{"formula": "CsCl-type FeSi", "case": "+1.5% biaxial strain in the (111) plane, other dimensions held", "xc": "DFT-LDA", "remark": "doubtful: the k-mesh, or the interpolation on it, may be too coarse", "average DOS within approximately ±0.2 eV of the Fermi level [states/eV per atom]": 0.360, "average electron speed at the Fermi level [10⁵ m/s]": 1.693}
{"formula": "Sn4GeS4Se6", "sg": "P3m1", "case": "+3.6% uniaxial strain along [0001], other dimensions held", "xc": "HSE06+D3", "avg. NN distance rNN [Å]": 2.603, "shortest Se–neighbor distance in the first coordination shell [Å]": 2.572, "distance from Se to its farthest first-shell neighbor [Å]": 2.672}
{"formula": "rhombohedral Fe17La2", "sg": "R-3m", "case": "+1% biaxial strain in the (0001) plane", "xc": "HSE06 hybrid DFT", "average DOS within approximately ±0.4 eV of the Fermi level [states/eV per atom]": 0.439, "electron spin polarization in an energy window around EF [%]": -42.04, "maximum spin magnetic moment on a single atom [μB]": 3.032}
{"formula": "monoclinic GeSi3Ti4", "sg": "P2/m", "xc": "GGA-PBEsol", "volume [A^3/atom]": 14.6}
{"formula": "Z-phase TaCrN", "sg": "P4/nmm", "xc": "LAK", "calculated band-gap energy [eV]": 0.00}
{"formula": "HgCdSTe", "sg": "R3m", "case": "+1% biaxial strain in the (0001) plane", "xc": "r2SCAN meta-GGA", "a [Å]": 4.466, "cell length c [Å]": 21.46, "crystal density [g/cc]": 6.353, "avg. NN distance rNN [Å]": 2.634, "shortest Hg–neighbor distance in the first coordination shell [Å]": 2.677, "distance from Hg to its farthest first-shell neighbor [Å]": 2.825}
{"formula": "orthorhombic Ba5SSe4", "sg": "Immm", "xc": "SevenNet-0 (machine-learned potential)", "volume [A^3/atom]": 36.3}
{"formula": "TiSiO4", "sg": "I41/a", "case": "+4.5% uniaxial strain along [110]", "xc": "r2SCAN meta-GGA", "volume [A^3/atom]": 9.0}
{"formula": "GeSiO4", "sg": "Fdd2", "case": "+3% uniaxial strain along [001], other dimensions held", "xc": "r²SCAN0", "calculated band-gap energy [eV]": 7.33}
{"formula": "orthorhombic MoNb2S8Ta", "sg": "Pmm2", "case": "+1% uniaxial strain along [100]", "xc": "GFN1-xTB (tight binding)", "remark": "doubtful: this method may have relaxed the cell to another structure than the given one", "volume [A^3/atom]": 16.9}
{"formula": "C6H16Cu2N2O12", "sg": "P-1", "xc": "HSE06+D3(BJ)", "remark": "without LO-TO splitting", "highest Γ-point phonon frequency [cm^-1]": 3637}
{"formula": "tetragonal Al2B2Mn", "sg": "P4/mbm", "xc": "optB86b-vdW", "average DOS within approximately ±0.2 eV of the Fermi level [states/eV per atom]": 0.572, "electron spin polarization in an energy window around EF [%]": -24.65, "maximum spin magnetic moment on a single atom [μB]": 0.351}
{"formula": "Mo2Co3", "sg": "R-3m", "xc": "PET-OMat-S (machine-learned potential)", "volume [A^3/atom]": 12.9}
{"formula": "orthorhombic Nb5NiPtTi", "sg": "Pmm2", "case": "+1.5% biaxial strain in the (100) plane", "xc": "HSE06 hybrid DFT", "average DOS within approximately ±0.2 eV of the Fermi level [states/eV per atom]": 0.494, "strain energy [meV per atom]": 9.120, "mean in-plane stress σ∥ (positive = tensile) [GPa]": 5.851}
{"formula": "tetragonal As4Hf5", "sg": "I4/m", "xc": "PET-OMAD-S (machine-learned potential)", "remark": "without LO-TO splitting", "highest Γ-point phonon frequency [cm^-1]": 228}
{"formula": "Ti4VSe8", "sg": "C2/m", "xc": "HSE06 hybrid DFT", "magnetic moment [μB per atom]": 0.19}